Simulation summary

Formula & Symmetry & Case & Method & Remark & Result \\
\hline
Al2Cu2Co & R3m & -1% equibiaxial strain in (0001) & EAM (force field) & - & mean atomic volume 13.4 Å^3/atom \\
GaSbSe3 & Immm & - & MACE-MPA-0 (machine-learned potential) & without LO-TO splitting & ω_max(Γ) 152 cm-1 \\
SnCdLu & F-43m & - & DFT (PBEsol) & - & Debye temperature (elastic) 114.9 K \\
AlCuTa & Amm2 & at a pressure of 6 GPa & DFT (r2SCAN) & - & lattice parameter a 7.949 Å; unit-cell parameter b 4.979 Å; unit-cell edge length c 8.440 Å; ρ_calc 10.80 g cm⁻³; average nearest-neighbour interatomic distance 2.529 Å; shortest Ta–X distance (X in the first shell) 2.819 Å \\